Relaxed structures from a DFT study of the reaction SiH4* → SiH3* + H* on Si-terminated tetragonal MoSi2(112) precovered with 9.7 CO per nm²

They can include metastable forms and reference structures, such as a clean host or a free molecule. Learned potentials proposed many of the starting structures, and made any amorphous part.

A slab (C12Mo24O12Si60), relaxed in rev-vdW-DF2 with the first 48 atoms held:
108
Lattice="12.8556 0 0 -3.222 9.6417 0 0 0 25" pbc="T T F"
Si 3.178 3.18 6
Si 9.606 3.18 6
Si -0.039 6.394 6
Si 6.389 6.394 6
Si 3.172 9.608 6
Si 9.6 9.608 6
Si 5.609 2.397 6.673
Si 12.036 2.397 6.673
Si 2.392 5.611 6.673
Si 8.82 5.611 6.673
Si -0.825 8.825 6.673
Si 5.603 8.825 6.673
Mo 1.581 1.583 7.321
Mo 8.009 1.583 7.321
Mo 4.793 4.797 7.321
Mo 11.22 4.797 7.321
Mo 1.576 8.011 7.321
Mo 8.004 8.011 7.321
Si 3.982 0.769 7.968
Si 10.41 0.769 7.968
Si 0.765 3.983 7.968
Si 7.193 3.983 7.968
Si 3.977 7.197 7.968
Si 10.404 7.197 7.968
Si 3.196 3.199 8.641
Si 9.624 3.199 8.641
Si -0.02 6.413 8.641
Si 6.407 6.413 8.641
Si 3.191 9.627 8.641
Si 9.619 9.627 8.641
Mo 5.597 2.385 9.289
Mo 12.024 2.385 9.289
Mo 2.38 5.599 9.289
Mo 8.808 5.599 9.289
Mo -0.836 8.813 9.289
Mo 5.591 8.813 9.289
Si 1.57 1.571 9.937
Si 7.997 1.571 9.937
Si 4.781 4.785 9.937
Si 11.209 4.785 9.937
Si 1.564 7.999 9.937
Si 7.992 7.999 9.937
Si 4 0.787 10.609
Si 10.428 0.787 10.609
Si 0.784 4.001 10.609
Si 7.212 4.001 10.609
Si 3.995 7.215 10.609
Si 10.423 7.215 10.609
Mo 3.204 3.181 11.24
Mo 12.839 0.01 11.303
Mo 9.6 3.16 11.308
Mo -0.047 6.436 11.327
Mo 6.406 6.402 11.312
Mo 3.18 9.605 11.325
Si 8.911 5.52 11.82
Si 12.02 2.426 11.927
Si 2.404 5.546 11.864
Si -0.846 8.803 11.937
Si 5.55 8.829 11.918
Si 5.552 2.394 11.953
Si 8.004 8.204 12.409
Si 1.621 1.672 12.606
Si 4.807 4.802 12.62
Si 8.046 1.593 12.671
Si 11.232 4.836 12.724
Si 1.551 8.011 12.664
Mo 0.767 4.024 13.12
Mo 10.306 7.236 13.24
Mo 4.011 0.767 13.342
Mo 10.452 0.814 13.332
Mo 7.227 4.007 13.323
Mo 4.005 7.206 13.398
Si 7.784 6.374 13.784
Si 3.185 9.629 13.825
Si 12.793 0.01 13.879
Si 9.7 3.243 13.869
Si -0.059 6.382 13.936
Si 2.2 5.638 14.394
Si 6.223 8.236 14.376
Si 5.509 2.555 14.51
Si -1.075 9.069 14.489
Si -0.345 2.42 14.668
Si 2.619 2.97 14.657
Si 5.499 5.741 14.952
C 9.919 6.818 15.176
C 10.14 0.832 15.335
C 4.23 3.569 15.32
C 7.726 3.972 15.282
C 3.538 7.784 15.26
C 4.047 0.641 15.351
C 6.686 1.317 15.423
C 11.119 3.482 15.543
C -0.322 7.661 15.572
C 1.19 2.243 15.996
O 4.623 4.715 15.992
C 6.266 7.232 16.107
C 2.037 5.42 16.261
O 9.699 6.664 16.307
O 7.241 1.116 16.448
O 7.939 3.993 16.424
O 3.297 7.984 16.386
O 4.12 0.537 16.513
O 10.066 0.862 16.493
O 10.936 4.042 16.561
O -0.187 7.321 16.702
O 1.221 2.188 17.18
O 6.678 7.33 17.214
O 1.845 5.26 17.379
